DFT results

When Pu2Ni2Sn(100) surface (space group P4/mbm, No. 127) (3.5 Å thick film) is calculated with PBEsol+SOC (remark: not the ground state; doubtful: differences from other cells or methods may come from unequal k-meshes, smearings or other settings), the maximum absolute site-resolved orbital moment m_orb is 2.932 μB.
When MgNd2Ni2(100) surface (space group P4/mbm, No. 127) (3.7 Å thick film) is calculated with PBEsol+SOC (remark: doubtful: differences from other cells or methods may come from unequal k-meshes, smearings or other settings), the maximum absolute site-resolved orbital moment m_orb is 2.390 μB.
When Rh substituting for Sn in Cu2ZnSnS4 (space group I-4) (1 in 4) is calculated with PBEsol+SOC, the maximum absolute site-resolved orbital moment m_orb is 0.016 μB.
When Ir_Sn in cubic tin monotelluride (1/16 substitution) is calculated with HSE06+SOC, the maximum absolute site-resolved orbital moment m_orb is 0.213 μB.
When Mg_Mo in scheelite-type barium molybdate(VI) (1/4 substitution) is calculated with PBEsol+SOC (remark: doubtful), the maximum absolute site-resolved orbital moment m_orb is 0.003 μB.
When neutral v_Al (site 2 of 3) in ordered In0.5Ga0.125Al0.375N (space group Cm, No. 8) (supercell of 32 atoms) is calculated with PBEsol+SOC, the maximum absolute site-resolved orbital moment m_orb is 0.001 μB.
We ran AM05+SOC on Ce6CoSn2 (space group P-62m, No. 189) and found that its maximum absolute site-resolved orbital moment m_orb is 0.080 μB.
When Sb_Pb in Pb2GeBr6 (space group P-31m, No. 162) (1/6 substitution) is calculated with PBEsol+SOC (remark: doubtful), the maximum absolute site-resolved orbital moment m_orb is 0.019 μB.
When As_Se (next to 3 Cd and 1 Mg) in ordered Mg0.125Cd0.75Zn0.125Se (space group I-4m2, No. 119) (1/16 substitution) is calculated with PBEsol+SOC, the maximum absolute site-resolved orbital moment m_orb is 0.020 μB.